Simulation summary

When aluminum diffusion by exchange with a vacancy in rhenium (P63/mmc) (substitutional on the Re site, paired with V_Re) is calculated with PBEsol on r2SCAN geometries (remark: the same calculation in r2SCAN missed its lab check on differences between solutes), the activation energy of diffusion with equilibrium vacancies is 5.05 eV and the Q at fixed vacancy concentration is 1.56 eV. We ran rev-vdW-DF2 on an ordered monolayer of the thiol C11H24S (R-SH → RS* + H*, R = undecyl, H* on a surface anion) on bare anatase TiO2(101) (5.17 molecules per nm², 2 per cell) (remark: not checked against measurements; protons moved, so the layer isn't quite the equation's product) and found that its energy of reaction per attached molecule starting from the unfunctionalised substrate and the gas (negative if downhill) is -1.59 eV and its grafting energy per unit area from the vapour onto the ungrafted surface (negative = favourable) is -8.2 eV/nm². When a full inhibitor layer of butanethiol (bound by BuSH + F* → C4H9S* + HF) on a-HfO2 with 6.7 F/nm² (1.19 nm² surface unit cell, packing density 4.2 molecules/nm²) is calculated with r2SCAN+rVV10 (remark: one patch of a glass that a learned potential made; sensitive to the site; the full layer is unfavourable at 200 °C and 100 Pa; the slab has a lower form; this layer may not form), the highest occupied level of the slab relative to vacuum is -5.30 eV and the conduction band minimum of the slab relative to vacuum is -2.08 eV. When the point defect Ni_{Ga} in monoclinic gallium oxide (charge 0, spin 1/2, on the Ga site with 6 O at a mean 2.00 Å, about C1 symmetry, nucleus: O with 3 Ga at 1.88 to 2.12 Å and 1 Ni at 1.97 Å, 1.97 Å from the atom with the most spin) is calculated with PBEsol on HSE06 geometries, the isotropic hyperfine interaction with the oxygen-17 nucleus is -17.3 MHz, the b(¹⁷O) in A∥ = a + 2b is -3.05 MHz, the eQV_zz/h at the ¹⁷O nucleus is -3.09 MHz and the N↑ − N↓ in the atom's Voronoi cell is 0.013 electrons. When the point defect P_{i} in aluminum (Fm-3m) is calculated with RPBE (remark: not checked against measurements; a host atom left its site as it relaxed; may not be converged with the cell's size), the site energy of P relative to its most favourable site, E_f − E_f,min is 1.19 eV. When the gas-phase reaction ZrMe → Zr + Me is calculated with PBE0-D3(BJ) (remark: not checked against measurements; a ground state's spin is unsure; spin-orbit coupling is treated only roughly), the reaction enthalpy for bond cleavage at 298 K is 261.3 kJ mol⁻¹ and the ΔS of reaction at T = 298 K and p = 1 bar is 106 J/(mol K). We ran r2SCAN on wurtzite-type AlN with zinc substituted on 25% and silicon on 25% of the cation sites (cell and ions relaxed to zero stress, single Al24Zn12Si12N48 SQS cell) (remark: not checked against measurements) and found that its cell length a is 3.100 angstrom and its cell length c is 5.012 angstrom. We ran RPBE on r2SCAN+rVV10 geometries on one Mg atom on free-standing monolayer 1T-HfS2 with one S vacancy in the upper face (remark: not checked against measurements; may not be converged; assumes that the spin changes freely) and found that its penetration barrier from above, relative to the landing site is 2.91 eV and its through-sheet diffusion barrier from below, starting at the landing site is 2.16 eV. We ran ωB97M-V//ωB97X-D3(BJ) on the gas-phase dissociation TiCp2Me⁻ → TiCp2 + CH3⁻ (remark: not checked against measurements) and found that its dissociation energy D_0 is 2.40 eV. When the reaction [C4H10O3P]* + Mo(cht)(CO)3 → [C4H10O3P]Mo(cht)(CO)2* + CO (Mo(cht)(CO)3 = tricarbonyl(cycloheptatriene)molybdenum) at a full inhibitor layer of butylphosphonic acid (bound by BuPO3H2 + OH* → PC4H10O3* + H2O; 3.4 per nm²) on amorphous SiO2 surface with an OH density of 4.1 nm⁻² (1.45 nm² surface unit cell, gas-phase pressure of 10 Pa) is calculated with transition-state theory on ωB97M-V//r2SCAN+rVV10 (remark: not checked against measurements; a spectator ligand has slipped on or left its metal; an unconfirmed saddle; one patch of a glass that a learned potential made; the slab has a lower form; with estimated vibrations), the Arrhenius activation energy of the reaction from the adsorbed state at 250 °C is 1.42 eV, the base-10 logarithm of the unimolecular rate constant from the adsorbed state in s⁻¹ at 250 °C is -1.1, the log10 of the reverse rate constant in s⁻¹ at 250 °C is 6.8 and the log10 of the reactive sticking coefficient at 250 °C is -13.3. When a single Ir adatom at a B step (with a triangular microfacet), with Si in every second site of its edge, of Ir(111) is calculated with PBEsol (remark: the same calculation in r2SCAN+rVV10 missed its lab check on metal adatoms; the adatom is metastable, as it's lower once it enters or rearranges the surface; the added element's arrangement is assumed), the E_ads(step foot) relative to the gas-phase atom (negative = exothermic) is -7.597 eV. When one impact of a neutral 6.8 eV Xe atom on clean Pt(111) surface (incident angle 45° (0° = normal), undeflected path 1.40 Å from one Pt and 1.12 Å from a second, both in the topmost layer, sample at 0 K, frame with the highest force on the projectile) is calculated with PBEsol on r2SCAN geometries (remark: not checked against measurements; one trajectory, not a mean), the potential energy referenced to the undisturbed surface and a distant projectile is 2.10 eV. We ran HSE06 ΔSCF on r2SCAN+rVV10 geometries on a C atom (bonded to 3 H and N; one of 2 alike) of intact adsorbed SiH3(NMe2) on pristine surface of amorphous InGaZnO4 (coverage = 0.86/nm2) (remark: not checked against measurements; one small patch, and a learned potential made the glass; at best metastable, as a reacted form is lower) and found that its core-level C 1s binding-energy shift (relative to C bonded to 3 H and N in gaseous SiH3(NMe2)) is -0.33 eV. When an isolated In⁰–Ba⁰ atom pair (most stable electronic state found, E = 0 for the dissociated atoms) is calculated with scalar-relativistic LDA (remark: not checked against measurements), the pair interaction energy at an interatomic distance of 0.8 Å is 745.9 eV, the pair interaction energy at an interatomic distance of 0.9 Å is 471.3 eV, the pair interaction energy at an interatomic distance of 1 Å is 299.3 eV, the pair interaction energy at an interatomic distance of 1.1 Å is 194.1 eV, the pair interaction energy at an interatomic distance of 1.2 Å is 129.4 eV and the pair interaction energy at an interatomic distance of 1.3 Å is 88.29 eV. When the point defect Ge_{C} in 4H-silicon carbide (4H polytype, hexagonal C site, neutral charge state, defect concentration 1 × 10²⁰ cm⁻³, orientationally averaged) is calculated with HSE06 (partly with r2SCAN force constants) + T-matrix and Boltzmann transport (remark: the same calculation in r2SCAN missed its lab check), the decrease in the lattice contribution to the thermal conductivity at room temperature is 60 % and the thermal resistivity increment ΔW (300 K) is 3.1 m K/kW. When gaseous Fe(dmp)2 (dmp: 3-dimethylaminopropyl) is calculated with r2SCAN-D4//PBE0-D3(BJ) (remark: a ground state's spin is unsure), the relative energy of the triplet spin state with respect to the quintet is -0.4 kJ mol⁻¹. We ran HSE06 ΔSCF on r2SCAN+rVV10 geometries on a surface In atom (bonded to 5 O, and to N of the adsorbate; 1.2 Å below the adsorbate-free surface's top heavy atom) beside the adsorbed product of the step OH* + aniline → NHPh* + H2O on hydroxylated bixbyite In2O3(111), with 3.4 bridging OH per nm² (coverage 0.56 per nm²) (remark: the product may have lower forms) and found that its In 3d5/2 core-level shift with respect to the substrate line is 0.12 eV. When tetrakis(dimethylamido)hafnium adsorbed on a full inhibitor layer of butanal (bound by butanal + H* → C4H9O*; 3.0 per nm²) on hydroxylated monoclinic ZrO2(-111), with 4.5 bridging OH per nm² (1.33 nm² cell) is calculated with transition-state theory on optB88-vdW//r2SCAN+rVV10 (remark: not checked against measurements; with estimated vibrations), the Arrhenius activation energy E_a,des for desorption of the intact molecule, T = 250 °C is 0.93 eV, the 150 °C rate constant for desorption as the intact molecule, as log10(k/s⁻¹) is 8.0, the 250 °C rate constant for desorption as the intact molecule, as log10(k/s⁻¹) is 10.2 and the 350 °C rate constant for desorption as the intact molecule, as log10(k/s⁻¹) is 11.6. When an O atom (bonded to 1 In and 3 Zn; 3.93 Å from the defect) at an O vacancy (charge +2; the missing O was bonded to 4 Zn; nearest metals Zn at 2.1 Å, Zn at 2.5 Å, Zn at 2.6 Å, Zn at 2.7 Å and Zn at 3.7 Å) in amorphous In-Zn-O with In:Zn = 1:5 is calculated with LAK on r2SCAN geometries (remark: such values missed their lab check; a learned potential made the glass; includes a lasting rearrangement of the glass), the C_Q (e²qQ/h) of ¹⁷O is 5.19 MHz. When ilmenite-type SrZrO3 (stress-free) is calculated with r2SCAN+rVV10 (remark: not checked against measurements; the ilmenite-type cell's phonons weren't tested), the energy relative to perovskite is 401.4 meV per formula unit. We ran a mean-field microkinetic model on r2SCAN+rVV10//rev-vdW-DF2 (worse than guessing on published processes) on thermal ALD of Ru on Ru(0001) from Ru(dmpd)2, then H2 (doses: 10 Pa for 2 s then 100 Pa for 10 s, with 5 s purges, dmpd: 2,4-dimethylpentadienyl) (remark: this model missed its lab check; the model has no sink for the precursor's carbon, so any that stays limits growth; self-limited growth) and found that its net number of Ru atoms deposited per unit area per cycle at 300 °C is 0.94 atoms/nm² and its net number of Ru atoms deposited per unit area per cycle at 400 °C is 0.90 atoms/nm². We ran HSE06 on r2SCAN geometries on a Zn atom (neighbours O at 2.03, 2.03, 2.04 and 2.09 Å; nearest metal Zn at 3.14 Å; 4.59 Å from the defect) at an O vacancy (charge +1; the missing O was bonded to 2 In and 1 Ga; nearest metals Ga at 1.8 Å, In at 2.0 Å, In at 2.9 Å, In at 3.3 Å and Zn at 3.3 Å) in a-InGaZnO (In:Ga:Zn = 3:1:1) (remark: a learned potential made the glass; this form is never the stable one in HSE06) and found that its N_s↑ − N_s↓ in the atom's PAW sphere is 0.009 electrons, its p-projected spin density integrated over the atomic PAW sphere is 0.006 electrons and its d-projected spin population within the atomic PAW sphere is 0.002 electrons. When an O atom (neighbours Zn at 2.00 Å (which has 5 O), Ga at 2.00 Å (5 O), Zn at 2.01 Å (4 O), Zn at 2.04 Å (5 O)) in amorphous In-Ga-Zn oxide (In:Ga:Zn = 1:3:2) (defect-free, quenched sample 4, rearranged to a lower form, 1 eV broadening, energy scale calibrated to ZnO's measured peak) is calculated with r2SCAN with half a core hole (remark: such values missed their lab check; a learned potential made the glass), the oxygen K-edge XAS onset (0.25 Mb cross-section threshold) is 532.11 eV, the O K-edge XAS centroid (528–548 eV) is 539.20 eV, the O K-edge XAS peak position (1st of 3 peaks) is 534.8 eV, the energy of the 2nd of 3 peaks in the O K-edge XANES is 537.3 eV and the energy of the 3rd of 3 peaks in the O K-edge XAS spectrum is 540.2 eV. When an isolated Fe⁰–In⁰ atom pair (most stable electronic state found, E = 0 for the dissociated atoms) is calculated with scalar-relativistic ωB97M-V (remark: not checked against measurements), the pair interaction energy at an interatomic distance of 1.3 Å is 43.44 eV, the pair interaction energy at an interatomic distance of 1.4 Å is 28.34 eV, the pair interaction energy at an interatomic distance of 1.5 Å is 18.59 eV, the pair interaction energy at an interatomic distance of 1.6 Å is 12.10 eV, the pair interaction energy at an interatomic distance of 1.8 Å is 4.763 eV and the pair interaction energy at an interatomic distance of 2 Å is 1.331 eV.